First-principles data

Within optB88-vdW, Sr3La3P3TeSe2 (Cm) is found to have a hole effective mass (harmonic mean over directions) of 0.630 m₀. Au2KRbSeS (Amm2, orthorhombic) was studied in SCAN+rVV10, where its hole effective mass (harmonic mean over directions) equals 0.802 m₀. Within r²SCAN, TaMg2N3 (C2/m, monoclinic) is found to have a hole effective mass (harmonic mean over directions) of 0.518 m₀. Within rVV10, CN2OS2 (P212121, orthorhombic) (remark: doubtful) is found to have a hole effective mass (harmonic mean over directions) of 6.819 m₀. Li2SrSnTeSe3 (Cm) was studied in PBEsol, where its hole effective mass (harmonic mean over directions) equals 0.570 m₀, its G_VRH equals 14.91 GPa, its VRH Young's modulus equals 38.48 GPa, its highest Gamma-point phonon wavenumber of the calculated cell equals 345.7 cm⁻¹, its energy of mixing ΔE_mix (reference states: Li2SrSnSe4 and Li2SrSnTe4, both in space group I-42m) equals 8.749 meV per atom and its isotropic Poisson ratio (VRH) equals 0.290. Within r²SCAN, KNaTa2O6 (Fm-3m) (remark: doubtful) is found to have a hole effective mass (harmonic mean over directions) of 1.528 m₀. Cd3ZnTe4 (P3m1) was studied in r²SCAN, where its hole effective mass (harmonic mean over directions) equals 0.253 m₀. BiInRb2Br4Cl2 (P1, triclinic) was studied in PBEsol, where its hole effective mass (harmonic mean over directions) equals 0.195 m₀, its G_VRH equals 4.80 GPa, its VRH Young's modulus equals 13.02 GPa, its highest Gamma-point phonon wavenumber of the calculated cell equals 214.6 cm⁻¹, its energy of mixing ΔE_mix (reference states: Rb2InBiCl6 and Rb2InBiBr6, both in space group R3) equals 0.790 meV per atom and its isotropic Poisson ratio (VRH) equals 0.357.